Simulation summary

## clean (110) surface of tantalum, surface Ta atom (bonded to 10 Ta, and to Cl and Hf of the adsorbate; level with the adsorbate-free surface's top heavy atom; one of 2 alike) beside the adsorbed product of the step HfCl4 → HfCl3* + Cl*, coverage 0.81 × 10¹⁴ cm⁻²
PBEsol ΔSCF on r2SCAN+rVV10 geometries results
remark: its lab check passed, but had no case like this; the product may have lower forms
Ta 4f7/2 binding energy (referenced to the Fermi level, calibrated to one measured line): 21.75 eV
ΔBE(Ta 4f7/2) vs. the substrate peak: 0.19 eV

## bare, distorted (100) surface of cubic TaN, surface Ta atom (bonded to 5 N, and to O of the adsorbate; 0.3 Å below the adsorbate-free surface's top heavy atom) beside reacted MoOCl4 (split into Cl4Mo (on N and Ta) and O (on Ta)), coverage 0.65 × 10¹⁴ cm⁻²
PBEsol ΔSCF on r2SCAN+rVV10 geometries results
remark: its lab check passed, but had no case like this; the thin slab distorts; the surface is metastable, as it has a lower form; the slab is probably too thin, so it may be 0.4 eV off; its calibration, in a metal, may not carry over; other products may be lower
Ta 4f7/2 binding energy (referenced to the Fermi level, calibrated to one measured line): 24.53 eV

## pristine β-Si₃N₄(0001), Ta atom (in C10H29N5Ta; bonded to 5 N, and to N of the surface) of reacted Ta(NMe2)5 (split into C8H23N4Ta (on N and Si), H (on N) and C2H6N (on Si)), coverage 0.67 × 10¹⁴ cm⁻²
PBEsol ΔSCF on r2SCAN+rVV10 geometries results
remark: its lab check passed, but had no case like this; the surface is metastable, as it has a lower form; its calibration, in a metal, may not carry over; other products may be lower; less sure for a transition metal in a compound
Ta 4f7/2 core ionization energy (relative to the vacuum level of the surface with no adsorbate, calibrated using one experimental peak): 30.85 eV